crystal, symmetry, method, volumetric mass density [g/cm3], formation energy with respect to competing phases [meV atom⁻¹], atomisation energy per atom [eV per atom], lab value
K2Ti6O12Se, "C2/m, #12", r²SCAN+rVV10, 3.49, 31, 6.33, -
CdV2O6, "Pm, #6", r²SCAN+rVV10, 4.21, 67, 5.42, CdV2O6 (C2/m): density 4280 kg/m³